Task: estimate the r2SCAN meta-GGA result for the As$_{Si}$–S$_{Si}$ center in Si (charge 0, Cs but nearly C3v symmetry, atom: the defect's S, with 3 Si as neighbours) (remark: a nearby empty level may soften the modes too much).
Answer: highest local vibrational mode (LVM) frequency with only this atom allowed to move 298 cm-1, middle principal Einstein frequency of the atom with the rest of the lattice held fixed 262 cm-1, Einstein wavenumber along the softest principal axis (all other atoms fixed) 164 cm-1 and Einstein frequency along the stiffest axis (all other atoms fixed, 64-site supercell, single k-point) 296 cm-1

Task: estimate the rev-vdW-DF2 result for the decomposition of *RuCl2(CO)3 to *RuCl2(CO)2 and *CO on NH-modified Ru(0001) (NH coverage 7.9 nm⁻²) (surface cell area 1.02 nm²) (remark: this method missed its lab check on clean surfaces' barriers; the layer rearranges into a higher form than its reference, and a lower one may exist; the barrier may be too high, as the path starts above the reactants' lowest state).
Answer: activation energy from the adsorbed reactant 0.39 eV

Q: What does HSE06 on r2SCAN geometries give for an O atom (bonded to 2 In and 2 Zn; 3.47 Å from the defect) at an O vacancy (charge 0; the missing O was bonded to 3 Zn; nearest metals Zn at 1.5 Å, Zn at 1.7 Å, Zn at 1.7 Å, Zn at 2.9 Å and Zn at 3.2 Å) in amorphous ternary oxide containing indium and zinc in a mole ratio of 1 to 2 (remark: such values missed their lab check; a learned potential made the glass; the sign means little, as η is near 1)?
A: The oxygen-17 quadrupolar coupling C_Q is -3.08 MHz.

Q: What does PBEsol on r2SCAN+rVV10 geometries give for a free-standing (101) film of 4 cation layers cut from anatase (I41/amd) TiO2 (2×1 cell, with 1 × (3 O replaced by 2 N) on each face per 39 Å² cell) (remark: not checked against measurements)?
A: The E$_{surf}$ (mean of both faces, relative to the crystal and free NH3 and H2O at 0 K) is 2.5 J/m2, the ΔE per 3 O → 2 N substitution (vs. bare film, NH$_3$ in, H$_2$O out, negative if favorable) is 4.617 eV and the absolute difference in E$_{vac}$ between the top and bottom surfaces is 0.00 eV.

Task: estimate the r2SCAN meta-GGA result for Sn$_{Ti}$ in TiSi$_2$ (Cmcm, No. 63) (remark: not checked against measurements).
Answer: heat of solution of tin (references: bulk Sn and bulk Ti) 6.49 eV

Q: What does ωB97M-V/SMD//B3LYP-D4 give for the second intermediate formed when HF$_2$⁻ cleaves the Si-Si bond of Si(SiH$_3$)F$_2$-SiH$_3$ (cluster model of silicon) in water (4 further explicit waters, etchant at 1 mol/L, associative path; at this point: adduct)?
A: The WBI of the Si–Si bond to the leaving group is 0.80, the central Si atomic charge (IAO) is 1.37 e and the q$_{IAO}$(leaving Si) is 0.18 e.

Q: What does harmonic transition-state theory on RPBE//rev-vdW-DF2 give for surface reaction Al(CH$_3$)F* → AlF* + CH$_3$* over Al-terminated D0_23-ZrAl$_3$(110)?
A: The log10 of the rate constant of the forward reaction in s⁻¹ at 200 °C is 7.1, the log10 of the rate constant of the forward reaction in s⁻¹ at 300 °C is 8.0, the log10 of the rate constant of the forward reaction in s⁻¹ at 400 °C is 8.7 and the log10 of the reverse rate coefficient in s⁻¹ per surface site at 300 °C, for unit coverages of the reacting species is 11.7.

Task: estimate the r2SCAN+rVV10 result for the reaction Ge2H6(g) → GeH3* + GeH3* (dissociative adsorption) at the two atoms of one dimer (bare Si and bare Si) on otherwise hydrogen-covered Si$_{0.75}$Ge$_{0.25}$(001)-(2×1) surface (2.41 nm² surface cell) (remark: this method missed its lab check on barriers; a lower path may exist; a structure isn't fully relaxed; one random arrangement of the alloy; other bonds change too; the product isn't quite the equation's).
Answer: reverse barrier 1.66 eV

Q: What does r2SCAN meta-GGA give for an O atom (bonded to 2 In and 2 Zn; 2.56 Å from the defect) at an O vacancy holding one H (charge -1; as H on metal; the missing O was bonded to 1 In and 2 Zn; nearest metals Zn at 1.6 Å, Zn at 1.8 Å, In at 1.8 Å, Zn at 2.8 Å and In at 2.9 Å) in non-crystalline In–Ga–Zn oxide with [In]:[Ga]:[Zn] = 1:1:4 (remark: such values missed their lab check; a learned potential made the glass; metals trap two of the electrons, and in HSE06 such forms are almost never as stable as charge +1)?
A: The oxygen-17 quadrupolar coupling C_Q is -1.76 MHz and the EFG asymmetry parameter η is 0.15.

Task: estimate the r2SCAN+rVV10 result for the etch step *NH + HF(g) → F (held as an anion, near the surface but with no covalent bond to it) + *NH-H (HF splitting its H-F bond) on GaN(10$\bar{1}$0) with each topmost Ga capped by one NH$_2$ and each topmost N by one H (0.99 nm² surface cell).
Answer: ΔZPE for reactant adsorption 0.05 eV

Q: What does HSE06 hybrid DFT give for Ta$_{i}$ in trigonal Te (remark: an unsure finite-size correction; a lower state may be missing; spin-orbit coupling matters here, and is left out; less sure for a partly filled d or f shell; a charge may not be stable; this method missed its lab check)?
A: The charge-state transition level (3+/2+) under the CBM is 0.51 eV, the charge-state transition level (0/−) referenced to the VBM is 0.53 eV and the charge-state transition level (0/−) under the CBM is 0.09 eV.

Q: What does DD-r2SCAN give for Cu$_{Hf}$ in HfSiO$_4$ (I4$_1$/amd, No. 141) (spin state with total moment 4 μB for defect charge +1 and 3 μB for defect charge 0) (remark: the same atoms are lower as another defect; the spin is unsure; such values missed their lab check)?
A: The energy released on relaxing charge state +1 from the equilibrium geometry of charge state 0 to its own is 1.33 eV, the Huang–Rhys S of the final charge state +1 after a vertical transition at the geometry of charge state 0 is 38, the effective harmonic phonon energy of the q = +1 potential energy curve in the +1/0 configuration coordinate diagram is 30 meV, the energy released on relaxing charge state 0 from the equilibrium geometry of charge state +1 to its own is 1.41 eV, the Huang–Rhys S of the final charge state 0 after a vertical transition at the geometry of charge state +1 is 39 and the effective harmonic phonon energy of the q = 0 potential energy curve in the +1/0 configuration coordinate diagram is 31 meV.